First-principles data

| crystal | case | theory | remark | net energy change of the relaxed slab plus any departed species at rest, relative to the pristine slab and the free projectile [eV] |
|---|---|---|---|---|
| uncovered amorphous Al$_{2}$O$_{3}$ surface | one impact of a neutral 35 eV Ar atom, perpendicular incidence, impact site 0.1 Å from the centre of the largest hollow among the top atoms, path missing O (1.6 Å below the top) by 0.60 Å and Al (1.7 Å below the top) by 1.78 Å, slab temperature 0 K | RPBE on r2SCAN geometries | not checked against measurements; one trajectory, not a mean; a learned potential made the glass | 2.60 |
| clean (100) surface of silicon with buckled dimers in a p(2×2) arrangement | one impact of a neutral 25 eV Ar atom, incident at 75° from the normal, on a line that passes 0.90 Å from Si at the top and 1.96 Å from Si 0.7 Å below the top, slab at 0 K | RPBE on r2SCAN geometries | not checked against measurements; one trajectory, not a mean; too near zero to tell its sign | 0.41 |